Computed values

At the LDA level, the (101) surface of MgZrN2 (I41/amd) (12.0 Å film) shows a surface energy σ of 1.80 J/m^2.

According to r2SCAN, a neutral N interstitial in CaY2SnN (P4/mmm) (30-atom cell) has a greatest distance moved by any host atom of 0.211 angstrom.

At the HLE17 level, the (010) face of Cd1 Mg2 O3 (Cc) (film 15.1 angstroms in thickness) shows a conduction band minimum below the vacuum level of 3.99 eV.

According to PBEsol, the (11-20) face of Al1 As1 Ga1 Sb1 (R3m) (film 6.3 angstroms in thickness) has a surface energy σ of 0.64 J/m^2.

According to HSE06, the (010) face of Ca3 Cu1 Pd1 (P21/m) (film 6.3 angstroms in thickness) (remark: doubtful: it includes the strain energy of another functional's geometry) has a surface energy σ of 0.66 J/m^2.

According to r²SCAN+D3(BJ), TaSn3S8 (C2/m) has an average layer-to-layer distance of 5.878 angstrom.

At the PBEsol level, Cl6 Ir1 Mg1 Rb1 (P312) shows a calculated Eg^dir of 2.262 eV.

At the r²SCAN+D3(BJ)-ATM level, a neutral missing scandium atom (v_Sc) in Al4 N5 Sc1 (I-4m2) (50-atom supercell) shows a total spin moment per cell of 3 Bohr magnetons and a largest single-site spin moment (m_max) of 0.533 Bohr magnetons.